At the PBEsol level, a two-dimensional structure of PbSe (lead selenide) (+1% in-plane biaxial strain) shows a lowest optical phonon frequency at Γ (imaginary shown as negative) of 32.52 1/cm.

At the optB88-vdW level, delta′-niobium nitride (uniaxially strained by +1% along [0001]) shows a lowest optical phonon frequency at Γ (imaginary shown as negative) of 170.7 1/cm.

At the PET-OMAD-S (machine-learned potential) level, zinc-blende gallium nitride in F-43m (uniaxially strained by +0.8% along [001]) shows a lowest optical phonon frequency at Γ (imaginary shown as negative) of 527.4 1/cm.

According to PBE, MgCdZnO<sub>3</sub> in Imm2 (uniaxially strained by +1.5% along [100]) has a lowest optical phonon frequency at Γ (imaginary shown as negative) of 82.36 1/cm.

According to GFN1-xTB (tight binding), wurtzite InN in P63mc (-0.75% biaxial strain in the (0001) plane) has a lowest optical phonon frequency at Γ (imaginary shown as negative) of 67.88 1/cm.

At the PET-OMAD-S+D3(BJ) (machine-learned potential) level, trigonal tellurium (remark: doubtful) shows a lowest optical phonon frequency at Γ (imaginary shown as negative) of 48.94 1/cm.

According to r²SCAN, SrCaSn<sub>2</sub>O<sub>6</sub> in P4/mmm has a lowest optical phonon frequency at Γ (imaginary shown as negative) of -115.2 1/cm.

According to PBE, monoclinic silver(II) oxide has a lowest optical phonon frequency at Γ (imaginary shown as negative) of 53.01 1/cm.

According to PBEsol, NiAs-type NiTe in P63/mmc (-3% uniaxial strain along [0001]) has a lowest optical phonon frequency at Γ (imaginary shown as negative) of 90.09 1/cm.

According to MACE-MPA-0 (machine-learned potential), La2ScNbO7 in Ama2 has a lowest optical phonon frequency at Γ (imaginary shown as negative) of 48.74 1/cm.

According to PET-MAD-S 1.6 (machine-learned potential), CsRbYTlCl<sub>6</sub> in F-43m has a lowest optical phonon frequency at Γ (imaginary shown as negative) of -63.19 1/cm.

According to PET-OMAD-S (machine-learned potential), B1 lanthanum phosphide (biaxially strained by -3% in the (001) plane) has a lowest optical phonon frequency at Γ (imaginary shown as negative) of 88.41 1/cm.

At the rigid-ion Morse (force field) level, ZrSiO4 in P63mc shows a lowest optical phonon frequency at Γ (imaginary shown as negative) of 13.67 1/cm.

At the PBEsol level, GaScO<sub>3</sub> in R3c shows a lowest optical phonon frequency at Γ (imaginary shown as negative) of 169.8 1/cm, an average ε<sub>∞</sub> of 4.671, a mean long-wavelength refractive index of 2.161 and a n<sub>e</sub> − n<sub>o</sub> of -0.052.

At the PET-OMAD-S (machine-learned potential) level, CdPbAs<sub>2</sub> in Aem2 shows a lowest optical phonon frequency at Γ (imaginary shown as negative) of 24.80 1/cm.

According to SevenNet-l3i5 (machine-learned potential), Zn<sub>2</sub>Ga<sub>2</sub>O<sub>5</sub> in P6<sub>3</sub>/mmc has a lowest optical phonon frequency at Γ (imaginary shown as negative) of 34.34 1/cm.

At the PBEsol level, InAlPAs in R3m shows a lowest optical phonon frequency at Γ (imaginary shown as negative) of 66.12 1/cm.

At the EAM (force field) level, L12 AuAg<sub>3</sub> shows a lowest optical phonon frequency at Γ (imaginary shown as negative) of 98.61 1/cm.

According to LDA, Ti2N2ClBr in Pmm2 (-0.75% biaxial strain in the (001) plane) has a lowest optical phonon frequency at Γ (imaginary shown as negative) of 80.49 1/cm.

According to PET-OMAD-S (machine-learned potential), CaC2-type strontium carbide (uniaxially strained by -3% along [110]) has a lowest optical phonon frequency at Γ (imaginary shown as negative) of 171.1 1/cm.

According to PBEsol, WS<sub>3</sub> (tungsten trisulfide) in Pm-3m (remark: doubtful) has a lowest optical phonon frequency at Γ (imaginary shown as negative) of 61.95 1/cm.

According to GFN1-xTB (tight binding), C<sub>7</sub>Sn in Cm (remark: doubtful: it relaxed to a cell whose proportions differ from the given one's by over 8%) has a lowest optical phonon frequency at Γ (imaginary shown as negative) of 117.8 1/cm.

At the Tersoff (force field) level, B3 zinc oxide (biaxially strained by -3% in the (110) plane) shows a lowest optical phonon frequency at Γ (imaginary shown as negative) of 588.9 1/cm.

At the PBEsol level, SnNbGe<sub>2</sub> in Pmm2 shows a lowest optical phonon frequency at Γ (imaginary shown as negative) of -85.73 1/cm.